DFT results

Formula & Symmetry & Method & Elastic constant C13 [GPa] & Elastic constant C33 [GPa] & Elastic constant C44 [GPa] & Largest spin moment on one atom [μB] & Poisson's ratio (Hill average) & Longitudinal speed of sound in a polycrystal [km/s] \\
\hline
Sc3CoAu2 & P4/mmm, #123 & r2SCAN meta-GGA & 94.59 & 154.8 & 53.82 & 1.410 & 0.321 & 4.368 \\